First-principles data

α-cristobalite SiO2(101) with 4.9 single silanols per nm², reaction O-SiHMe2* + O3 → O-SiHMe(OOOMe)* (oxidant's insertion; following O-H* + SiH2Me2 → O-SiHMe2* + H2; the grafted Si is bonded to one O of the surface), 1.63 nm² cell | transition-state theory on ωB97M-V//r2SCAN+rVV10 (remark: not checked against measurements; a lower path may exist; a spin crossing wasn't calculated; one determinant describes ozone poorly; other bonds change too) | log10 of the rate of crossing the barrier in s⁻¹ (from the gas at 1 Torr, per free site, 100 °C) -11.4 | log10 of the rate of crossing the barrier in s⁻¹ (from the gas at 1 Torr, per free site, 200 °C) -8.6 | log10 of the rate of crossing the barrier in s⁻¹ (from the gas at 1 Torr, per free site, 300 °C) -6.7 | log10 of the rate of crossing the barrier in s⁻¹ (from the gas at 1 Torr, per free site, 400 °C) -5.4 | log10 of the rate constant of crossing the barrier in s⁻¹ (from the adsorbed state, 100 °C) -5.2 | log10 of the rate constant of crossing the barrier in s⁻¹ (from the adsorbed state, 200 °C) -1.7
bare Mo(110) surface, band of the rock of CH3 bonded to Mo and Si (the lower in wavenumber of 2 such; 3 modes per cell) at the reacting site before the step F* + SiMe3* → SiMe3F (earlier: SiMe3F dissociates at its bond to F), cell area 1.1 nm² | GGA-PBEsol (remark: such values missed their lab check in r2SCAN+rVV10) | harmonic wavenumber (intensity-weighted mean) 717 cm-1
cyclo[C(CO)CHCHCHCH](ads) on Pt(111) | rev-vdW-DF2 (remark: this method missed its lab check) | adsorption energy (negative if bound) -3.21 eV | formation energy (against H2O(g), CH4(g) and H2(g)) 5.97 eV
β-Si3N4(0001) with 6.0 NH2/nm² and 6.0 NH/nm², band of the antisymmetric N-H stretch of weakly hydrogen-bonded NH2 bonded to Si (2 modes per cell) at the reacting site after the step N-H* + HfBr4 → N-HfBr3* + HBr, cell area 1.5 nm² | rev-vdW-DF2 (remark: not checked against measurements; the product may have lower forms) | infrared intensity (per cell, field normal to the surface) 0.2 km/mol
wurtzite BeO (P6_3mc), missing Be atom (V_Be), μ_tot(q = +1) = 3 μB, μ_tot(q = 0) = 2 μB | DD-r2SCAN (remark: the carrier changes its orbital on the way; the carrier moves to other atoms on the way, and a lower barrier may exist; such barriers missed their lab check, and real ones can be far lower) | classical capture barrier from the configuration-coordinate curves (hole capture at charge 0) 0.48 eV | Marcus capture barrier (hole capture at charge 0) 0.18 eV
polar orthorhombic (Pca21) Hf0.5Zr0.5O2 with Sr on 3.12% of the cation sites and compensating vacancies on 1.56% of the O sites, (001) film at -2% biaxial strain, one quasi-random Zr16Hf15SrO63 cell, uniform polarization reversal through the tetragonal structure | r2SCAN+rVV10 | mean travel of the anions relative to the cations 0.545 Å | effective charge of an anion over its travel -2.04 e
bare Ru(0001), band of the C-H stretch of CH3 bonded to Ru and Si (the higher in wavenumber of 2 such; 2 modes per cell) at the reacting site after the step SiHMe3 → SiMe3* + H*, 1.0 nm² cell | r2SCAN+rVV10 (remark: not checked against measurements; the product may have lower forms) | infrared intensity (per cell, field normal to the surface) 6.2 km/mol
tetragonal Al3Ti (I4/mmm), free-standing [110] nanowire (d = 0.94 nm), D0₂₂ phase, 24 atoms per 1D cell, Al18Ti6, 300 K, j ∥ wire axis | r²SCAN (remark: not checked against measurements; magnetic here, unlike the bulk, perhaps spuriously; another spin state competes) | ballistic conductance (Fermi level shifted by -0.2 eV) 3.13 G₀ | ballistic conductance (Fermi level shifted by -0.1 eV) 2.15 G₀ | ballistic conductance (Fermi level shifted by +0.1 eV) 3.05 G₀ | ballistic conductance (Fermi level shifted by +0.2 eV) 3.55 G₀
clean (001) face of TiSi2 in the C54 structure, Si atom (in C3H9Si; bonded to 3 C, and to Si of the surface) of reacted SiMe3F (split into C3H9Si (on Si and Ti) and F (on Ti)), 0.64 nm⁻² coverage | RPBE ΔSCF on r2SCAN+rVV10 geometries (remark: its lab check passed, but had no case like this; the thin slab distorts; the surface is metastable, as it has a lower form; other products may be lower) | core-level Si 2p3/2 binding energy (from the Fermi level, calibrated to one measured line) 100.05 eV | core-level Si 2p3/2 binding-energy shift (relative to the substrate's own line) 0.97 eV
ZrCl4 on clean IrO2(110), molecularly adsorbed at 0.83 per nm² | rev-vdW-DF2 (remark: the same calculation in r2SCAN+rVV10 missed its lab check; partly dissociated, with a bond stretched by over 18%; the thin slab distorts; at best metastable, as a reacted form is lower in r2SCAN+rVV10) | adsorption energy (negative if bound) -3.99 eV
interstitial W atom in a-SiOₓ (x = 1.5), charge q = +2, EF − E_VBM = Eg/2, mean of the per-cell minimum-energy sites | r2SCAN+rVV10 on r2SCAN geometries (remark: not checked against measurements; the glass is a bond-switching model; the glass settled further in some cells) | solution energy (against bulk W) 6.88 eV | solution energy (against a free W atom) -1.47 eV
F on O's site in amorphous InGaZnO4 (cooled at 3 K/ps), at an O site originally bonded to Ga at 1.85 Å, Zn at 1.97 Å, Zn at 2.14 Å, In at 2.21 Å | HSE (remark: a learned potential made the glass; not checked against measurements; one site in one model) | Fermi level, counted upwards from the conduction band minimum, at which the ion takes two electrons and parts into a neutral O vacancy and a distant ion (charge +1) 0.72 eV
GaP, Hf incorporated on the Ga sublattice (Hf_Ga), charge 0, spin 1/2, about D2 symmetry, nucleus: P with 4 Ga at 2.35 to 2.36 Å, 5.97 Å from the atom with the most spin, mean of 4 alike | HSE | net spin on the atom (in its Voronoi cell) 0.003 electrons
monoclinic HfO2 (P2_1/c), W-vacancy pair (W_Hf–V_O), charge +2, spin 1, on the O site with 3 Hf at a mean 2.08 Å, about C1 symmetry, nucleus: O with 1 W at 2.17 Å and 3 Hf at 2.17 to 2.23 Å, 2.17 Å from the atom with the most spin | r2SCAN on HSE06 geometries | quadrupole coupling eQVzz/h of ¹⁷O -1.23 MHz | net spin on the atom (in its Voronoi cell) 0.051 electrons
a-In-Zn-O (cation ratio In:Zn = 1:1), O atom (bonded to 2 In and 2 Zn; 3.38 Å from the defect) at an O vacancy with one H 2.3 Å away (charge -1; as H on metal; the missing O was bonded to 1 In and 3 Zn; the metals nearest to the vacant site are In at 1.5 Å, Zn at 1.7 Å, Zn at 1.9 Å, Zn at 2.4 Å and Zn at 3.4 Å) | r²SCAN (remark: not checked against measurements; a learned potential made the glass; it may ionize in a larger cell; metals trap two of the electrons, and in HSE06 such forms are almost never as stable as charge +1; without the cell's charged background, about 0.2 eV higher per unit of positive charge; with the core hole its sign may differ) | initial-state O 1s binding-energy shift (relative to its element's mean in the defect-free film) 0.07 eV | initial-state O 1s binding-energy shift (relative to the same atom without the defect) 0.05 eV
gaseous Mo2Cl10 in the saturated vapor over solid Mo2Cl10, molecular solid crystallizing in P21/c, primitive cell containing 4 formula units | r2SCAN+rVV10//rev-vdW-DF2 (remark: the same calculation in rev-vdW-DF2 missed its lab check on differences between like compounds; melting and decomposition are ignored; the crystal's vibrations may need more k-points; the crystal's electronic state is unsure) | mole fraction (at the temperature where the vapor pressure is 1 Torr) 7.6e-05